DFT results

Compound	Space group	Case	Method	Result
Sr3TiFe2O9	P4/mmm	-0.8% [110] uniaxial strain	TASK	density of states within about 0.4 eV of the Fermi energy 0.112 states/eV per atom; spin polarisation near the Fermi level 41.75 %; maximum local spin moment 3.610 Bohr magnetons
CaMgSb2	I4/mmm	-	DFT (PBEsol)	bulk elastic modulus 40 GPa
NaInMoF6	P312	at the lattice parameters of NaInTiF6	optB86b-vdW	maximum local spin moment 1.703 Bohr magnetons
WFe2Ni	P4/mmm	-	DFT (PBEsol)	E_form -0.04 eV/atom